First-principles data

| Formula | Space group | Theory | Remark | Result |
|---|---|---|---|---|
| Ba₂Cu₆P₃ | P6̄2m | r2SCAN | - | stiffness coefficient c11 67.8 GPa; stiffness coefficient c12 42.0 GPa; stiffness coefficient c13 19.0 GPa; stiffness coefficient c33 164 GPa; stiffness coefficient c44 25.8 GPa |
| Zr₂IrAu | P4/mmm | r2SCAN | - | electric field gradient Vzz at Zr -0.69 ×10²¹ V/m²; quadrupole asymmetry parameter for zirconium 0.00; magnitude of CQ(Zr) 2.92 MHz; highest nuclear quadrupole resonance frequency of zirconium 0.877 MHz |
| MnAl₂WO₈ | Cmmm | r2SCAN+U | - | modulus of rigidity (G) 135 GPa; E-modulus 337 GPa; Poisson ratio (ν) 0.25; crystallographic density Dx 6.05 g/cm3; hydrostatic bulk modulus 218 GPa; elastic anisotropy index Aᵁ 1.5 |
| WCo | P63/mmc | r2SCAN | - | electric field gradient Vzz at Co 0.37 ×10²¹ V/m²; quadrupole asymmetry parameter for cobalt 0.41; magnitude of CQ(Co) 3.74 MHz; highest nuclear quadrupole resonance frequency of cobalt 0.787 MHz |
| YRhCuGe2 | I-4m2 | r2SCAN | metallic, and in good metals electrons carry most of the heat | ratio of bulk to shear moduli (K/G) 2.77; longitudinal wave speed cL 4.90 km s⁻¹; transverse sound velocity 2.42 km s⁻¹; mean acoustic wave velocity 2.72 km s⁻¹; characteristic Debye temperature Θ 314 K; minimum phonon thermal conductivity 0.81 W m⁻¹ K⁻¹ |
| TaNi₇P₂ | I4/mmm | r2SCAN | - | electric field gradient Vzz at Ta 4.80 ×10²¹ V/m²; quadrupole asymmetry parameter for tantalum 0.00; magnitude of CQ(Ta) 368 MHz; highest nuclear quadrupole resonance frequency of tantalum 78.8 MHz; electric field gradient Vzz at P 2.61 ×10²¹ V/m²; quadrupole asymmetry parameter for phosphorus 0.00 |
| Fr₃MnO₄ | Imm2 | r2SCAN+U+rVV10 | - | V/N 24.1 Å³ per atom |
| Na₂VSiO₄(CO₃) | P2₁/m | r2SCAN+U | - | magnetic moment per atom 0.08 μ_B/atom |